Simulation summary

crystal	symmetry	theory	result
TaNbO5	P-1	PBEsol	mean distance from Ta to its 6 nearest neighbours 1.999 Å
TiTaC2	P2/m	r2SCAN	mean distance from Ta to its 6 nearest neighbours 2.210 Å
TaNb3O10	Cm	PBEsol	mean distance from Ta to its 6 nearest neighbours 1.984 Å; mean distance from Nb to its 6 nearest neighbours 1.990 Å
Ta4As3P	C2	PBE	mean distance from Ta to its 6 nearest neighbours 2.609 Å
LaYTaNbO8	P2	PBEsol	mean distance from Ta to its 6 nearest neighbours 2.021 Å; mean distance from Nb to its 6 nearest neighbours 2.025 Å